Crystal	System	Functional	Remark	Result
hydrogenated amorphous silicon (a-Si:H) containing 10% hydrogen (H12Si108 supercell)	reaction Si-Si + H2O → Si-OH + H-Si of one molecule with one Si-Si bond, selected typical bond: 2.34 Å, target Si coordination: 4 Si, leaving Si coordination: 4 Si, angles to the bond at the leaving atom: 106°, 106°, 109°	PBE0-D3(BJ) on r²SCAN+rVV10 geometries	a learned potential made the glass	calculated gap of the cell at Γ (before the molecule comes) 2.33 eV; calculated gap of the cell at Γ (with the molecule beside it, before it reacts) 2.32 eV; calculated gap of the cell at Γ (in the product) 2.18 eV
amorphous phosphosilicate with a 1:8 phosphorus-to-silicon atom ratio (represented by Si32P4O74)	reaction P-O + HF → P-F + H-O of one molecule with one P-O bond, attack on P with 4 O ligands, at one bond of length 1.58 Å selected for a low TS, leaving O attached to 1 P and 1 Si at 137° relative to the bond	r²SCAN+rVV10	the glass is a bond-switching model; the highest of 2 saddles; the H passes by way of another atom; a higher saddle may lie on the way	calculated gap of the cell at Γ (at the transition state) 5.44 eV
hydrogenated amorphous silicon carbonitride (a-SiCN:H, 39 at.% H, Si36N22C28H54 cell)	reaction Si-N + HBr → Si-Br + H-N of one molecule with one Si-N bond, attack on Si with 1 H, 1 N and 2 C ligands, at one bond of length 1.76 Å selected for a low TS, leaving N bridging 3 Si at 112° and 128° relative to the bond	PBE0-D3(BJ) on r²SCAN+rVV10 geometries	the glass is a bond-switching model; the molecule is no longer intact at the start	calculated gap of the cell at Γ (with the molecule beside it, before it reacts) 5.55 eV
amorphous HfAl2O5	reaction Al-O + HF → Al-F + H-O of one molecule with one Al-O bond, at one 1.85 Å bond picked for a low transition state, with the attacked Al bonded to 5 O, and the leaving O to 3 Al at angles of 95° and 125° to the bond	PBE0-D3(BJ) on r²SCAN+rVV10 geometries	a learned potential made the glass	calculated gap of the cell at Γ (before the molecule comes) 6.43 eV